Computed values

Sr3MoO6 [R-3, no. 148], Ta(Mo) center by r2SCAN, against HSE06's band edges => EA − EV 1.36 eV, deepest defect level measured from the nearest band edge 1.36 eV
Zr7WMo8O32 [I-42m, no. 121] by r2SCAN+U => maximum on-site magnetic moment 1.32 μB, magnetic polarization J 0.42 T, E(lowest non-FM order) − E(FM) 2 meV per magnetic atom
Ni3Si2O5(OH)4(0001) surface [P31m, no. 157] by r2SCAN+U+rVV10 (remark: may be polar) => surface energy γ 0.5 J/m^2
zinc blende InAs, Mn(In) center by r2SCAN+rVV10, against HSE06's band edges => EA − EV 0.16 eV, deepest defect level measured from the nearest band edge 0.16 eV